Computed values

Br3CsIn (space group Imm2, orthorhombic), -4.5% (001) biaxial strain
functional: SG4
calculated smallest direct gap: 2.610 eV

Na2MgPbSe4 (space group I-4), at 1 GPa
functional: hybrid DFT (HSE06)
calculated smallest direct gap: 2.001 eV

Cs2H2S (space group I4/mmm), on the lattice of Rb2H2S
functional: DSH
calculated smallest direct gap: 4.905 eV

CsBr2 (space group C2/m)
functional: LAK
calculated smallest direct gap: 2.333 eV

In2NP (space group P3m1, trigonal), under an applied pressure of 0.5 GPa
functional: PBE0
calculated smallest direct gap: 0.411 eV

Cs2F6Pd (space group P-3m1, trigonal), under an applied pressure of 10 GPa
functional: hybrid DFT (HSE06)
calculated smallest direct gap: 4.424 eV

Mg4SSe2Te (space group P-4m2, tetragonal), +0.8% strain applied along the [110] axis
functional: EV93
calculated smallest direct gap: 2.892 eV

SiBiS3 (space group P-31m)
functional: LC-ωPBE
calculated smallest direct gap: 6.356 eV

HfPtS6Zr (space group P3m1, trigonal), +2.25% (0001) biaxial strain
functional: M08-SO
calculated smallest direct gap: 4.164 eV

RbNa2F3 (space group Immm)
functional: HISS
calculated smallest direct gap: 8.873 eV

AlInP2 (space group I-42d, tetragonal), +1.5% (001) biaxial strain
functional: hybrid DFT (HSE06)
calculated smallest direct gap: 2.177 eV
energy relative to the unstrained cell: 3.628 meV/atom
mean in-plane stress, positive in tension: 1.670 GPa
experiment: Al0.5In0.5P (alloy, F-43m): smallest direct gap = 2.61 eV (film, 6e+17 carriers per cm³, p-type cladding layer in laser structure, photoreflectance)

BaF6Ge (space group R-3m, rhombohedral)
functional: hybrid DFT (HSE06)
calculated smallest direct gap: 8.507 eV